We ran hybrid DFT (HSE06) on the C-Y pair (C_O–Y_Hf) in monoclinic HfO2 in P2_1/c (remark: shallow levels aren't counted) and found that its lowest stable charge is -3 e.